Computed values

Task: estimate the DD-PBE0 on HSE06 geometries result for the Al_Ga–Zn_Ga complex in monoclinic gallium oxide (charge 0, spin 1/2, on the Ga site with 4 O at a mean 1.84 Å and the Ga site with 6 O at a mean 2.00 Å, about C1 symmetry, nucleus: Ga with 4 O at 1.83 to 1.87 Å, 3.26 Å from the atom with the most spin) (remark: the isotropic part lacks core polarization).
Answer: A_iso(⁶⁹Ga) -22.8 MHz and anisotropic part (A∥ − a_iso)/2 of the ⁶⁹Ga hyperfine interaction 0.54 MHz

Task: estimate the hybrid DFT (HSE06) result for the Be_Ga–V_Ga complex in gallium nitride (GaN) (charge -1, spin 3/2, about C1 symmetry, nucleus: Ga with 4 N at 1.93 to 1.95 Å, 3.93 Å from the atom with the most spin) (remark: the isotropic part lacks core polarization).
Answer: A_iso(⁶⁹Ga) -32.2 MHz and anisotropic part (A∥ − a_iso)/2 of the ⁶⁹Ga hyperfine interaction 0.95 MHz